| Compound | Symmetry | Method | Remark | Result |
|---|---|---|---|---|
| (012)-oriented Er4AlS2 surface | Cmcm | DFT (r2SCAN) | - | surface energy σ 1.1 J m-2 |
| weberite-type Ag2ZnAlF7 | - | r2SCAN+rVV10 | - | heat of formation -2.6 eV atom⁻¹ |
| TaRuB | Pmma | r2SCAN+rVV10 | - | D_calc 13.49 g/cm³; formation energy with respect to competing phases 14 meV/atom; energy of cohesion 7.79 eV atom⁻¹; total density of states (TDOS) at EF 0.52 per eV per atom |
| In26AsN27 | F-43m | r2SCANh | - | D_calc 6.87 g/cm³; formation energy with respect to competing phases 61 meV/atom |
| potassium calcium iodide | Cmcm | PBEsol ΔSCF | - | Ce³⁺ Stokes shift 0.17 eV |
| PaFeSb2 | P4/nmm | r2SCAN+rVV10 | the magnetic order is undecided | net magnetic moment μ 0.0 μB per atom |
| Li3Cu2Zn4 | P-3m1 | r2SCAN+rVV10 | - | incompressibility 76 GPa |
| AlGeTe3 | P-31m | a search for surface states (r2SCAN) | - | calculated band gap of the surface at the semilocal level 1.52 eV |
| Ag4ZrTe4 | P2/m | r2SCAN+rVV10 | - | net magnetic moment μ 0.0 μB per atom |
| CaHf(BO3)2 | R-3 | DFT (LDA) | - | heat of formation -3.3 eV atom⁻¹ |
| Al7IrW12O48 | P1 | DFT (r2SCAN) | - | shear modulus of elasticity 39 GPa; elastic modulus (E) 93 GPa |
| Sr2FeUO6 | P21/c | r2SCAN+U | - | mass loss as O2 in the first decomposition step 4.2 % |